r²SCAN run on Ga2O3 in the amorphous phase, O atom (bonded to 3 Ga; 3.08 Å from the defect) at an O vacancy holding one H (charge -1; as H on metal; the missing O was bonded to 3 Ga; nearest metals Ga at 1.8 Å, Ga at 1.9 Å, Ga at 2.4 Å, Ga at 3.3 Å and Ga at 3.6 Å) (remark: such values missed their lab check; a learned potential made the glass; metals trap two of the electrons, and in HSE06 such forms are almost never as stable as charge +1) finished: C_Q (e²qQ/h) of ¹⁷O = 6.15 MHz, asymmetry parameter of the nuclear quadrupole interaction = 0.24
HSE06 on r2SCAN geometries run on amorphous indium gallium zinc oxide with an atomic ratio of In:Ga:Zn = 1:3:2, O atom (bonded to 2 Ga and 1 Zn; 2.87 Å from the defect) at interstitial H (charge +1; as a hydroxyl; nearest metals Ga at 2.5 Å, Zn at 2.6 Å, Zn at 2.6 Å, Zn at 2.7 Å and Zn at 2.7 Å) (remark: such values missed their lab check; a learned potential made the glass) finished: C_Q (e²qQ/h) of ¹⁷O = 4.94 MHz
HSE06 on r2SCAN geometries run on amorphous indium gallium zinc oxide with an atomic ratio of In:Ga:Zn = 4:2:3, O atom (bonded to 1 In and 3 Zn; 2.96 Å from the defect) at an O vacancy holding one H (charge +1; as H on metal; the missing O was bonded to 1 In, 1 Ga and 2 Zn; nearest metals Ga at 1.7 Å, Zn at 2.1 Å, In at 2.5 Å, Zn at 2.8 Å and Zn at 3.5 Å) (remark: such values missed their lab check; a learned potential made the glass) finished: C_Q (e²qQ/h) of ¹⁷O = 1.93 MHz
LAK on r2SCAN geometries run on amorphous In-Ga-Zn oxide (In:Ga:Zn = 3:1:1), O atom (bonded to 4 In; 3.32 Å from the defect) at an O vacancy holding one H (charge -1; as H on metal; the missing O was bonded to 2 In and 2 Zn; nearest metals Ga at 1.6 Å, In at 1.6 Å, Zn at 2.1 Å, Ga at 3.2 Å and Zn at 3.4 Å) (remark: such values missed their lab check; a learned potential made the glass; it may ionize in a larger cell; metals trap two of the electrons, and in HSE06 such forms are almost never as stable as charge +1) finished: C_Q (e²qQ/h) of ¹⁷O = -1.95 MHz
LAK on r2SCAN geometries run on amorphous Ga-Zn oxide (Ga:Zn = 1:5), O atom (bonded to 1 Ga and 2 Zn; 2.57 Å from the defect) at interstitial H (charge +1; as a hydroxyl; nearest metals Zn at 2.6 Å, Zn at 2.7 Å, Zn at 2.8 Å, Zn at 3.0 Å and Zn at 3.0 Å) (remark: such values missed their lab check; a learned potential made the glass; includes a lasting rearrangement of the glass) finished: C_Q (e²qQ/h) of ¹⁷O = 3.84 MHz
r²SCAN run on amorphous indium gallium zinc oxide with an atomic ratio of In:Ga:Zn = 4:1:1, O atom (bonded to 3 In at 2.03 to 2.20 Å), defect-free, quenched sample 3 (remark: such values missed their lab check; a learned potential made the glass) finished: C_Q (e²qQ/h) of ¹⁷O = 4.83 MHz, asymmetry parameter of the nuclear quadrupole interaction = 0.30
LAK on r2SCAN geometries run on InGaZnO4 (amorphous, quench rate = 270 K/ps), O atom (bonded to 1 In, 1 Ga and 1 Zn; 3.65 Å from the defect) at an O vacancy holding two H (charge 0; as two H on metals; the missing O was bonded to 2 In, 1 Ga and 1 Zn; nearest metals Ga at 1.8 Å, In at 2.2 Å, In at 2.3 Å, Zn at 2.3 Å and In at 3.6 Å) (remark: such values missed their lab check; a learned potential made the glass) finished: C_Q (e²qQ/h) of ¹⁷O = 3.57 MHz
r2SCAN with semicore states run on amorphous indium gallium zinc oxide with an atomic ratio of In:Ga:Zn = 2:1:2, O atom (bonded to 3 In at 2.09 to 2.12 Å), defect-free, quenched sample 2 (remark: such values missed their lab check; a learned potential made the glass) finished: C_Q (e²qQ/h) of ¹⁷O = 4.31 MHz